Simulation summary

Q: What does HISS give for Ga$_{2}$ZnMgSr [I-4m2, no. 119] (+1.5% (110) biaxial strain, out-of-plane dimension fixed)?
A: The average DOS within approximately ±0.2 eV of the Fermi level is 0.397 states/eV per atom, the strain-induced change in total energy is 3.763 meV atom⁻¹ and the mean in-plane normal stress in the tension-positive convention is 1.655 GPa.

Q: What does DFT (PBEsol) give for LaInO3 [Imma]?
A: The K$_{0}$ is 147 GPa.